Simulation summary

Task: estimate the PBE result for NbWSe3Te [P3m1] (remark: doubtful: the average over energy may be far from the value at the Fermi level itself, and can even change the other way).
Answer: density of states within about 0.4 eV of the Fermi energy 0.457 states/eV per atom

Q: What does PBE+D3(BJ) give for an isolated sheet of WSeTe [R3m] (3-layer-thick film)?
A: The cleavage energy Ecl is 0.7 J m-2.

Task: estimate the HSE06@PBE result for ordered Ga0.5Al0.5As (11-20) [P3m1] (4.0 Å thick).
Answer: calculated direct band gap 2.696 eV

Q: What does PBEsol give for ZrTi2N3 (100) [C2/m] (13.0 Å thick)?
A: The surface energy γ is 1.3 J m-2.

Task: estimate the PET-MAD-S 1.6 (machine-learned potential) result for CuPt-ordered In0.5Al0.5P [R3m].
Answer: ΔHf -0.5 eV atom⁻¹

Q: What does PBEsol give for Al2B2N3P [Cm]?
A: The ΔHf is -0.7 eV atom⁻¹.

Q: What does MACE-MPA-0 (machine-learned potential) give for ScGaO3 [C2/m]?
A: The modulus of rigidity (Hill average) is 68.01 GPa, the Young's modulus (Voigt–Reuss–Hill average) is 177.0 GPa, the Voigt-Reuss-Hill Poisson ratio ν_VRH is 0.301, the polycrystalline P-wave velocity is 7.329 km/s, the transverse acoustic velocity vT in polycrystalline form is 3.908 km/s and the elastic-constant Debye temperature TD is 565.7 K.

Task: estimate the LDA result for a thin (110)-oriented layer of hafnium carbide (thickness ~14 Å, Zr replacing the outermost Hf atoms) (remark: doubtful).
Answer: density of states within about 0.2 eV of the Fermi energy 0.315 states/eV per atom

Q: What does SevenNet-0 (machine-learned potential) give for Hf3VSi4Ge4 [C222]?
A: The volume per atom is 16 Å3/atom.

Task: estimate the vdW-DF result for a neutral Cd vacancy defect (site 2 of 2) in Cd2Zn3S4Se [Cm] (30-site supercell, all Δμ = 0 relative to the elemental phases) (remark: doubtful: it includes the strain energy of another functional's geometry).
Answer: energy of formation 3.2 eV

Task: estimate the PBE result for a Te dopant on a Se site in a sheet of InGaSSe (substituted fraction x = 1/9).
Answer: a 3.863 Å, thickness between the outermost atoms 5.372 Å, ⟨d⟩ from the doped site to its 3 NNs 2.800 Å and relative variation of the area per atom 0.786 %

Q: What does LDA give for L21 VMn2Al (110) (8.2 Å thick) (remark: doubtful)?
A: The calculated E_gap is 0.0 eV.